According to r2SCAN, hexagonal close-packed yttrium has a log moment slope with log volume of 0.36 and a hydrostatic bulk modulus of 41.0 GPa. Experimentally, it has a bulk modulus of 41.2 GPa (hexagonal).
At the r2SCAN level, Sc$_4$GaSiO (Cmcm, #63) shows a log moment slope with log volume of 0.78 and a hydrostatic bulk modulus of 98.6 GPa.
According to r2SCAN, SrLa7Cu4Sn4O24 (Pm) has a log moment slope with log volume of 0.19 and a hydrostatic bulk modulus of 144 GPa.
At the r2SCAN level, ScTaAl$_2$ (P4/mmm, #123) shows a log moment slope with log volume of 1.18 and a hydrostatic bulk modulus of 116 GPa.
According to r2SCAN, Hf$_6$InSn (Pm$\bar{3}$, #200) has a log moment slope with log volume of -0.77 and a hydrostatic bulk modulus of 113 GPa.
According to r2SCAN, W$_2$Ni$_3$Si Laves phase has a log moment slope with log volume of 2.71 and a hydrostatic bulk modulus of 286 GPa.
At the r2SCAN level, Mn$_4$Co$_5$Zn (P4/mmm, #123) shows a log moment slope with log volume of 0.51 and a hydrostatic bulk modulus of 186 GPa.
At the r2SCAN level, MnAuAl$_2$ (P4/mmm, #123) shows a log moment slope with log volume of 0.93 and a hydrostatic bulk modulus of 120 GPa.